DFT results

Task: estimate the r²SCAN+rVV10 result for ZnAl2Te4 (space group Pmm2).
Answer: calculated VBM–CBM gap 1.07 eV

Task: estimate the DFT-r2SCAN result for NaPb₂IO₆ (space group #225).
Answer: net spin moment 0.00 μ_B/atom

Task: estimate the DFT-r2SCAN result for RbAlC₄ (rubidium aluminum carbide) (space group #180).
Answer: formation energy per atom 0.25 eV/atom

Task: estimate the DFT-r2SCAN result for PdAl2S4 (space group Fddd).
Answer: density ρ 2.71 g cm⁻³, energy above the convex hull of competing phases 77 meV atom⁻¹ and cohesive energy 4.25 eV/atom